crystal; symmetry; case; theory; remark; result
amorphous-phase Ga2O3; -; "O atom (bonded to 3 Ga; 3.31 Å from the defect) at an O vacancy holding one H (charge +1; as H on metal; the missing O was bonded to 3 Ga; nearest metals Ga at 1.9 Å, Ga at 2.0 Å, Ga at 2.4 Å, Ga at 2.8 Å and Ga at 3.6 Å)"; r2SCAN; "not checked against measurements; a learned potential made the glass; without the cell's charged background, about 0.2 eV higher per unit of positive charge; with the core hole its sign may differ"; "initial-state O 1s binding-energy shift (relative to its element's mean in the defect-free film) 1.20 eV; initial-state O 1s binding-energy shift (relative to the same atom without the defect) 0.24 eV"
OH adsorbed on hydroxylated monoclinic ZrO2(001), with 7.5 bridging OH per nm²; -; coverage 0.93 × 10¹⁴ cm⁻², molecular state; ωB97M-V//r2SCAN+rVV10; not checked against measurements; adsorption energy (negative if bound) -1.12 eV
cleavage of Si-O in Si(OH)3-OCH3 (cluster model for deposited SiO2) by H3PO4, in water; -; microsolvated by 3 extra waters, 1 mol/L etchant, associative route; ωB97M-V/C-PCM//B3LYP-D4; this method missed its lab check; "Gibbs energy barrier at 25 °C (largest rise from the reactants or any minimum reached first) 63.4 kJ/mol; log10 of the Eyring rate per bond in s⁻¹ (25 °C, 1 mol/L of etchant) 1.7"
gas-phase ligand exchange VOCl3 + Al(N(CH3)2)3 → VO(N(CH3)2)Cl2 + Al(N(CH3)2)2Cl; -; -; transition-state theory with Eckart tunneling on PBE0-D3(BJ)//ωB97X-D3(BJ); "not checked against measurements; one step's saddle wasn't found in DFT; overstated, as the saddle lies below the reactants"; "log10 of the rate constant in cm³ molecule⁻¹ s⁻¹ (100 °C, high-pressure limit) -11.0; log10 of the rate constant in cm³ molecule⁻¹ s⁻¹ (200 °C, high-pressure limit) -12.2; log10 of the rate constant in cm³ molecule⁻¹ s⁻¹ (300 °C, high-pressure limit) -12.9; log10 of the rate constant in cm³ molecule⁻¹ s⁻¹ (400 °C, high-pressure limit) -13.4"
iridium oxide; P4_2/mnm, No. 136; one Cl atom captured by the O monovacancy, Cl with 3 Ir and 5 O neighbors, including O vacancy formation, chemical potentials from gaseous Cl2 for Cl and the pure element for O; PBEsol on rescaled r2SCAN geometries; not checked against measurements; "solution energy (without zero-point energy) 3.11 eV; solution energy (with zero-point energy from r2SCAN) 3.16 eV"
hydroxylated wurtzite ZnO(0001), with 5.6 bridging OH per nm²; -; "reaction O-SnBr3* + H2O → O-SnBr2(OH)* + HBr (co-reactant's ligand exchange; following O-H* + SnBr4 → O-SnBr3* + HBr; the grafted Sn is bonded to one O and one OH of the surface), 1.08 nm² cell"; rev-vdW-DF2//r2SCAN+rVV10; "r2SCAN+rVV10 missed its lab check on barriers; a lower path may exist; other bonds change too; the barrier may be largely the molecule's release from another site; the polar slab has an unscreened field; the products lie above the transition state; the reference surface relaxed to a lower form; the saddle covers only part of the step; the saddle may be that of another motion"; "activation barrier (from the adsorbed state) 1.02 eV; transition-state energy (relative to the separated reactants) -0.21 eV; overall barrier (largest rise from any state to a later one, desorption included) 1.84 eV"
gas-phase protolysis of Ir(hfac)(CO)2 by N2H4 to Ir(NH2NH)(CO)2 + H(hfac); -; Hhfac: hexafluoroacetylacetone (enol), hfac: hexafluoroacetylacetonate; PBE0-D3(BJ)//ωB97X-D3(BJ); the same calculation in ωB97M-V missed its lab check on activation energies; transition-state enthalpy at 298 K (relative to the separated reactants, singlet path, step 1 of 2) 44.6 kJ/mol
a-InGaZnO4 cooled at a rate of 3 × 10¹² K/s; -; O atom (neighbours Zn at 1.87 Å (which has 4 O), Ga at 1.93 Å (5 O), In at 2.09 Å (5 O)), undefected host, quenched structure no. 5, broadening width 1 eV, energies corrected to reproduce the experimental peak in ZnO; LAK with a full core hole on r2SCAN geometries; "not checked against measurements; a learned potential made the glass"; "peak cross-section of the O K-edge absorption (1st of 4 peaks) 0.92 Mb; peak cross-section of the O K-edge absorption (2nd of 4 peaks) 0.70 Mb; peak cross-section of the O K-edge absorption (3rd of 4 peaks) 0.45 Mb; peak cross-section of the O K-edge absorption (4th of 4 peaks) 0.46 Mb"
copper dialuminide; I4/mcm, No. 140; unsupported 1.1-nm-thick nanosheet with (100) faces, made, 11 atomic planes, both surfaces truncated at the Al plane 1.09 Å above the next Al plane, ordered array of 3.5 H adatoms per nm² on the upper surface; PBEsol on rescaled r2SCAN geometries; partly reconstructed from the ideal cut; density of states at the Fermi level (per atom of the conductor) 0.364 states/(eV atom)
a-In–Ga–Zn–O with cation ratio In:Ga:Zn = 1:4:1; -; O atom (bonded to 2 Ga and 1 Zn at 1.82 to 1.96 Å), non-defective cell, melt-quench realization 7; HSE06 on r2SCAN geometries; "such values missed their lab check; a learned potential made the glass"; quadrupole coupling C_Q of ¹⁷O -4.98 MHz
a-In-Si-Zn-O (In:Si:Zn = 3:1:2) containing an H_i defect; -; sample #5, 145 atoms; HSE06 (relaxed in HSE06); "a learned potential made the glass; not checked against measurements; the RPA puts such levels lower in energy"; "transition level below conduction band (+1/-1, between each charge's most stable site, counting only the hydride at -1) -0.71 eV; transition level below conduction band (+1/-1, between each charge's most stable site) -0.33 eV"
aqueous cleavage of the Si-H bond of SiH(NH2)2-H (a cluster model of hydrogen-rich nitride or polysilazane) by F⁻; -; microsolvated by 3 extra waters, 1 mol/L etchant, associative route; r2SCAN-D4/SMD//B3LYP-D4; this method missed its lab check; "Gibbs energy barrier at 25 °C (largest rise from the reactants or any minimum reached first) 70.2 kJ/mol; log10 of the Eyring rate per bond in s⁻¹ (25 °C, 1 mol/L of etchant) 0.5"
Ge(110) with a single hydrogen atom chemisorbed on each first-layer germanium atom; -; etch step (*Ge)(*GeH)2Ge(OCH3) + HCl(g) → (*Ge)(*GeH)GeCl(OCH3) + *GeH2 (HCl breaking the Ge-Ge chain bond), 1.36 nm² surface cell; transition-state theory on RPBE//r2SCAN+rVV10; r2SCAN+rVV10 missed its lab check on barriers; "log10 of the rate of crossing the barrier in s⁻¹ (from the gas at 1 Torr, per free site, 25 °C) -28.5; log10 of the rate of crossing the barrier in s⁻¹ (from the gas at 1 Torr, per free site, 250 °C) -15.0; log10 of the rate of crossing the barrier in s⁻¹ (from the gas at 1 Torr, per free site, 600 °C) -7.7"
individual sodium atom on otherwise adsorbate-free silicon (100) with rows of buckled dimers forming a p(2×2) structure; -; -; HSE06//r2SCAN+rVV10; "the same calculation in r2SCAN+rVV10 missed its lab check on barriers; probably depends on the cell's size"; hopping diffusion barrier in the easiest direction 0.165 eV
Al2O3 on (0001) Al0.25Ga0.75N; -; "Ga atom (bonded to 1 O at 1.88 Å, 2 N at 1.91 Å and 1 F at 1.92 Å; bonded to the added F; 0.8 Å into the Al0.25Ga0.75N from the interface at the Ga face (0001) of Al0.25Ga0.75N) at an N vacancy with added F (charge 0; 0.6 Å into the Al0.25Ga0.75N from the interface at the Ga face (0001) of Al0.25Ga0.75N) in a stack"; PBEsol ΔSCF on HSE06 geometries; "atoms' shifts narrowly missed their lab check; one small model of the interface; the glass has partly ordered"; "core-level Ga 2p binding-energy shift (relative to the mean line inside the Al0.25Ga0.75N without the defect) 1.00 eV; initial-state part of the Ga 2p shift (relative to the mean line inside the Al0.25Ga0.75N without the defect) 0.71 eV; final-state (screening) part of the Ga 2p shift (relative to the mean line inside the Al0.25Ga0.75N without the defect) 0.29 eV"
gaseous Co(NH2)(chd); -; name: amido(1,3-cyclohexadiene)cobalt; binary-encounter-Bethe (BEB) theory on G0W0 levels//ωB97X-D3(BJ); "not checked against measurements; a ground state's spin is unsure"; "total electron-impact ionization cross section at 50 eV 20.9 Å²; total electron-impact ionization cross section at 70 eV 22.4 Å²; total electron-impact ionization cross section at 100 eV 22.2 Å²; total electron-impact ionization cross section at 200 eV 18.4 Å²; total electron-impact ionization cross section at 500 eV 11.3 Å²; total electron-impact ionization cross section at 1000 eV 7.02 Å²"
amorphous In-Ga-Zn oxide (In:Ga:Zn = 3:2:1); -; "O atom (bonded to 3 In; 3.54 Å from the defect) at interstitial H (charge -1; as H on metal; nearest metals Ga at 1.6 Å, Ga at 2.9 Å, In at 3.0 Å, Zn at 3.5 Å and Ga at 3.5 Å)"; LAK on r2SCAN geometries; "such values missed their lab check; a learned potential made the glass; usually not the lowest form at this charge"; quadrupole coupling C_Q of ¹⁷O 5.09 MHz
cadmium telluride; -; point defect Ru_Cd, spin-polarized, total moment 0 μB at charge state +2 and 1 μB at charge state +1; DD-r2SCAN + one-dimensional multiphonon theory with HSE06 coupling; such values missed their lab check badly, and real capture can be far faster; direct multiphonon capture cross-section at 300 K (hole capture at charge +1) 6.8e-16 cm²
initially clean TiN(100) with 11.2 H atoms added per nm²; -; recoil ejection of NH3 from the surface, outward momentum normal to the surface imparted to the entire NH3 moiety, attached via 1 N–Ti bond with its N lying 0.49 Å beneath the topmost atom, 0.71 nm² simulation cell, 0 K; PBEsol on r2SCAN geometries; not checked against measurements; frozen-atom removal energy (to take neutral NH3 far away with every atom frozen) 1.22 eV
adsorbate-free In0.5Ga0.5As(110); -; "etch step *AsH2 + *AsH → *As + AsH3(g) (AsH3 forming from AsH2 and a neighbouring AsH; once the site has reacted with 3 HBr), 1.46 nm² surface cell"; r2SCAN+rVV10; "not checked against measurements; a better way to the gas may need less; the alloy is an ordered stand-in; the product's form varies between like surfaces"; desorption energy of the gaseous product 0.86 eV
(101) face of α-cristobalite (SiO2) bearing 4.9 single silanols (≡Si–OH) per square nanometre; -; "reaction O-Sn(NMe2)(OH)2* + H2O → O-Sn(OH)3* + HNMe2 (co-reactant's ligand exchange; following O-H* + Sn(NMe2)4 → O-Sn(NMe2)3* + HNMe2 and then O-Sn(NMe2)3* + H2O → O-Sn(NMe2)2(OH)* + HNMe2 and then O-Sn(NMe2)2(OH)* + H2O → O-Sn(NMe2)(OH)2* + HNMe2; the grafted Sn is bonded to one O of the surface), 1.63 nm² supercell"; rev-vdW-DF2//r2SCAN+rVV10; not checked against measurements; "adsorption energy before reaction (negative if bound) -0.65 eV; reaction energy (from the separated reactants to the separated products) -0.04 eV; reaction energy (from the separated reactants to the adsorbed products, before desorption) -1.24 eV; desorption energy of the gaseous product 1.20 eV"
OsAl; Pm-3m, No. 221; freestanding 1.17-nm-diameter nanowire oriented along the [100] direction, 24 atoms/cell, cell formula Al12Os12; PBEsol on rescaled r2SCAN geometries; functionals differ widely on its moments; density of states at the Fermi level 1.06 states/(eV atom)
hafnium nitride; Fm-3m, No. 225; unsupported 1.69-nm-thick nanosheet with (111) faces, made, 13-layer slab, Hf-terminated on both sides; RPBE on rescaled r2SCAN geometries; not checked against measurements; "excess energy over the bulk crystal (0 K, surplus atoms referred to Hf metal) 0.154 eV/atom; excess energy per nominal surface area (0 K, surplus atoms referred to Hf metal) 1.78 J/m²"
the reaction Ru(C6H6)(chd)* → Ru(C6H6)* + chd* on Ru(0001) precovered with 3.8 NH per nm²; -; 1.59 nm² cell, chd: 1,3-cyclohexadiene; harmonic transition-state theory on rev-vdW-DF2; "this method missed its lab check on clean surfaces' barriers; only an estimate, as no saddle converged; may be too fast, as any rise to the separated fragments isn't counted"; "log10 of the forward rate constant in s⁻¹ (200 °C) -31.5; log10 of the forward rate constant in s⁻¹ (300 °C) -23.9; log10 of the forward rate constant in s⁻¹ (400 °C) -18.6; log10 of the reaction probability per collision from the gas (300 °C, if the layer doesn't block it) -31.4"
amorphous ternary oxide containing indium and zinc in a mole ratio of 1 to 1; -; "In atom (bonded to 5 O; to 4 O without the defect; 3.03 Å from the defect) at an O vacancy (charge +2; the missing O was bonded to 2 In and 2 Zn; nearest metals Zn at 2.1 Å, In at 2.3 Å, Zn at 2.5 Å, In at 3.0 Å and In at 3.6 Å)"; LAK on r2SCAN geometries; "such values missed their lab check, which had only other elements; a learned potential made the glass; includes a lasting rearrangement of the glass"; quadrupole coupling C_Q of ¹¹⁵In -333 MHz
nickel monosilicide; Pnma, No. 62; unsupported 1.28-nm-thick nanosheet with (100) faces, made, atomic layers: 20, termination: Si on Ni (both surfaces), as-cut outer layer spacing: 0.87 Å, adsorbate: Cl (ordered, top surface), coverage: 5.4 atoms/nm², temperature: 300 K, current direction: [010]; RPBE on rescaled r2SCAN geometries; not checked against measurements; "ballistic conductance per width (Fermi level shifted by -0.2 eV) 8.82 G₀/nm; ballistic conductance per width (Fermi level shifted by -0.1 eV) 8.57 G₀/nm; ballistic conductance per width (Fermi level shifted by +0.1 eV) 8.34 G₀/nm; ballistic conductance per width (Fermi level shifted by +0.2 eV) 7.90 G₀/nm"
bond scission in Ta(CH3O)4(NH3)* to give Ta(CH3O)4* and NH3* on the N-terminated ε-TaN(10-11) slab; -; -; harmonic transition-state theory on r2SCAN+rVV10//rev-vdW-DF2; the same calculation in rev-vdW-DF2 missed its lab check on barriers; "log10 of the forward rate constant in s⁻¹ (200 °C) 7.3; log10 of the forward rate constant in s⁻¹ (300 °C) 8.6; log10 of the forward rate constant in s⁻¹ (400 °C) 9.4; log10 of the backward rate constant in s⁻¹ (300 °C, per site at unit coverages) -2.1"
Si-rich a-SiN:H with 13 at.% H (Si52N56H16 model); -; reaction Si-Si + H2 → Si-H + H-Si of one molecule with one Si-Si bond, at one 2.37 Å bond picked as typical, with the attacked Si bonded to 2 N and 2 Si, and the leaving Si to 1 H, 2 N and 1 Si at angles of 100°, 114° and 119° to the bond, with the molecule beside it, before it reacts; r2SCAN+rVV10; the glass is a bond-switching model; "distance from the attacked Si to the leaving Si 2.37 Å; distance from the attacked Si to the molecule's attacking H 5.49 Å; distance from the molecule's attacking H to the transferred H 0.75 Å; distance from the leaving Si to the transferred H 5.19 Å"
near-interface C_O plus H in an a-Al2O3/a-In3GaZn2O8 stack; -; at a depth of 0.3 Å in amorphous Al2O3 from interface 1; r2SCAN; "one site in one model; includes a wider rearrangement of the stack; its depth differs with its charge; not checked against measurements"; "binding energy (positive if bound) relative to a free H atom (charge +3 before and after) 4.50 eV; binding energy (positive if bound) relative to a free H atom (charge +1 before and after) 3.69 eV"
polar orthorhombic Hf0.5Zr0.5O2 containing Si on 3.12% of cation sites and uncompensated V_O on 3.12% of O sites; -; stress-free, single Zr16Hf15SiO62 special quasirandom structure, collective polarization reversal through the nonpolar tetragonal intermediate; PBEsol; not checked against measurements; "switching barrier 39.4 meV per formula unit; energy of the reversed state relative to the start, with the dopants left in place 17.4 meV per formula unit; spontaneous polarization (half the charge switched along c) 52.5 μC/cm²"
monoclinic HfO2; P21/c; Sn on Hf's site next to interstitial Cu, charge -1, atom: Cu with 3 O at 1.95 to 2.07 Å, 1 Sn at 2.42 Å and 3 Hf at 2.71 to 2.85 Å, part of the defect; PBEsol ΔSCF on r2SCAN geometries; such values missed their lab check, which had only other elements; core-level Cu 2p binding-energy shift (relative to Cu on Hf's site at charge -3) 2.30 eV
alpha-Al2O3; R-3c; Ga on Al's site next to interstitial Cu, charge +3, spin 1, about C1 symmetry, nucleus: O with 4 Al at 1.91 to 2.12 Å and 1 Cu at 1.92 Å, 1.92 Å from the atom with the most spin, the higher in isotropic coupling's size of 2 such; PBEsol on HSE06 geometries; -; "isotropic ¹⁷O hyperfine coupling a -15.2 MHz; axial ¹⁷O hyperfine coupling b (A∥ = a + 2b) -14.7 MHz; quadrupole coupling eQVzz/h of ¹⁷O -3.42 MHz; net spin on the atom (in its Voronoi cell) 0.165 electrons"